Computed values

trigonal strontium calcium arsenide (SrCa$_2$As$_2$) in P$\bar{3}$m1 was studied in optB88-vdW, where its bulk modulus equals 39 GPa. rhombohedral CdInPSe in R3m was studied in GAM, where its bulk modulus equals 46 GPa.